First-principles data

* a regular Al-Sn bond near the interface of amorphous Al2O3 on SnO(001), 0.7 Å into the SnO from interface 1, total charge 0, reaction: Al-Sn + HF → Al-F + H-Sn: RPBE (remark: one path at one site in one model; may include a change elsewhere in the stack; more than one step, with one saddle converged; not checked against measurements) ETS relative to neutral site + HF(g) 2.31 eV